Calculated properties

formula	case	method	remark	distance from the added H to the nearest O (after relaxation) [Å]	distance from the added H to the nearest Hf (after relaxation) [Å]
ferroelectric Pca2_1 Hf0.5Zr0.5O2(001) film sandwiched between Ti-terminated TiN(111) electrodes under short-circuit conditions	8 cation planes thick, ordered alloy, rock-salt TiN strained to fit the film, abrupt single-domain model, polarization counted from cubic fluorite, polarized from bottom to top, with one added H atom between cation planes 3 and 4 from the bottom, one per 79 Å², neutral cell	r2SCAN+rVV10	not checked against measurements; the film became distorted at an interface	0.97	2.41